Calculated properties

cubic Hg2Zn2OF6 (#227); DD-r²SCANH with spin-orbit coupling; excess of the smallest direct bandgap over the fundamental bandgap at the DD-r2SCANH level: 0.00 eV